First-principles data

| Formula | Space group | Method | Static relative permittivity |
|---|---|---|---|
| barium tritelluride (BaTe3) | P-421m | r2SCANh | 18.2 |
| Y2MoO6 | C2/c | HSE06 | 17.4 |